Simulation summary

When the formation of Mo(C6H6)* and cyclo[CCHCHCHCHCH]* from Mo(cyclo[CCHCHCHCHCH])(C6H6)* on the Mo3Si(110) surface terminated by Si atoms is calculated with harmonic transition-state theory on RPBE//rev-vdW-DF2, the 200 °C forward rate constant, log10(k/s⁻¹) is 9.5, the 300 °C forward rate constant, log10(k/s⁻¹) is 10.1, the 400 °C forward rate constant, log10(k/s⁻¹) is 10.5 and the log10 of the reverse rate constant in s⁻¹ at 300 °C, per site at unit coverages is 5.9.
When the gas-phase dissociative electron attachment e⁻ + Ru(allyl)2(CO)2 → Ru(allyl)(CO)2 + allyl⁻ is calculated with PBE0-D3(BJ)//ωB97X-D3(BJ) (remark: not checked against measurements), the thermochemical threshold at 0 K is 1.88 eV.
When the reaction Ni(CO)3* → Ni(CO)2* + CO* on Al/Ni-terminated NiAl(110) precovered with 5.3 Al(CH3) per nm² (slab cell with a surface area of 0.94 nm²) is calculated with harmonic transition-state theory on optB88-vdW//rev-vdW-DF2 (remark: the same calculation in rev-vdW-DF2 missed its lab check on clean surfaces' barriers; the barrier may be too low, as DFT didn't follow the whole path), the 200 °C forward rate constant, log10(k/s⁻¹) is 9.9, the 300 °C forward rate constant, log10(k/s⁻¹) is 10.4, the 400 °C forward rate constant, log10(k/s⁻¹) is 10.8 and the log10 of the reverse rate constant in s⁻¹ at 300 °C, per site at unit coverages is 3.1.
When the aqueous equilibrium [Hf(HPO4)(OH)2(H2O)3] ⇌ [Hf(HPO4)(OH)3(H2O)2]⁻ + H⁺ (ligand, in any protonation state: phosphate) is calculated with ωB97M-V/C-PCM//B3LYP-D4 with no outer waters and a literature proton hydration energy (remark: the same calculation in ωB97M-V/SMD missed its lab check), the acid ionization constant (pK_a) at 25 °C is -0.3.
We ran r2SCAN+rVV10 on SnCl4 adsorbed on amorphous SiO2 with 4.1 OH per nm² (coverage 0.69 per nm², intact) (remark: one small patch, and a learned potential made the glass; the surface is metastable, as it has a lower form) and found that its shortest O-H···Cl hydrogen bond length, from surface H to acceptor Cl is 2.41 angstrom and its largest change in Sn-Cl bond length on adsorption is 0.059 angstrom.
We ran transition-state theory on HSE06-D3(BJ)//r2SCAN+rVV10 on the reaction O-H* + Hf(NMe2)4 → O-Hf(NMe2)3* + HNMe2 (Hf(NMe2)4 = tetrakis(dimethylamido)hafnium) at a full inhibitor layer of trichloro(propyl)silane (bound by Si(nPr)Cl3 + H* → SiC3H7Cl2* + HCl; 2.5 per nm²) on a-HfO2 with a surface OH coverage of 6.7 per nm² (1.19 nm² periodic slab, gas held at 10 Pa) (remark: not checked against measurements; a higher saddle may lie on the way; a surface atom is drawn up, over an unknown barrier; an unconfirmed saddle; one patch of a glass that a learned potential made; with estimated vibrations) and found that its Arrhenius activation energy of the surface reaction starting from the adsorbed state at 250 °C is 1.91 eV, its base-10 logarithm of the unimolecular rate constant from the adsorbed state in s⁻¹ at 250 °C is -9.8 and its log10 of the reactive sticking probability at 250 °C is -20.9.
When an In atom (bonded to 5 O; 3.89 Å from the defect) at an O vacancy holding two H (charge 0; as two H on metals; the missing O was bonded to 2 In and 1 Ga; nearest metals Ga at 1.7 Å, In at 2.0 Å, In at 2.4 Å, Ga at 3.3 Å and Zn at 3.8 Å) in amorphous InGaZnO4 of low density (4.75 g/cm³) is calculated with r²SCAN (remark: not checked against measurements; a learned potential made the glass; with the core hole its sign may differ), the initial-state contribution to the In 1s binding energy shift from the average over In atoms in the defect-free film is -0.22 eV and the initial-state ΔBE(In 1s) vs. the same atom without the defect is -0.35 eV.
We ran r2SCAN-D4//PBE0-D3(BJ) on gaseous [VPh4]2 (remark: a ground state's spin is unsure) and found that its energy of the broken-symmetry singlet relative to the triplet is 0.1 kJ/mol.
We ran r2SCAN+rVV10//rev-vdW-DF2 on cyclo[C(C(C)(CH2))CCHC(CH3)(O)CHCH]* + O* → cyclo[C(C(C)(CH2))CCC(CH3)(O)CHCH]* + OH* on Ru(10-11) (remark: the same calculation in rev-vdW-DF2 missed its lab check; the barrier may be too low, as DFT didn't follow the whole path) and found that its barrier height from the separately adsorbed reactants is 1.70 eV.
When O-vacancy defect in amorphous In2O3 is calculated with HISS (remark: a learned potential made the glass; not checked against measurements; some of its traps are shallow in r2SCAN, and may ionise in a larger cell), the σ[ε(+2/0)] over samples, each charge at its lowest-energy site is 0.15 eV.
When the reaction SiCl3CH3* → SiCl2CH3* + Cl* on Mo(110) is calculated with rev-vdW-DF2 (remark: the saddle is mainly another motion than the bond's breaking), the transition-state Si–Cl bond length for the bond being broken is 2.12 angstrom, the magnitude of the imaginary frequency at the transition state in the rigid-slab approximation is 80 1/cm, the q_ads(TS), net Bader charge is -0.31 e and the ZPE difference between transition state and initial state is -0.03 eV.
When the reaction of NiCl2 with SiH4 to form Ni(SiH3)Cl and HCl in the gas phase is calculated with ωB97M-V//ωB97X-D3(BJ) (remark: not checked against measurements; the saddle lies below the separated products), the enthalpic barrier at 298 K from infinitely separated reactants along the triplet reaction path is 110.1 kJ/mol.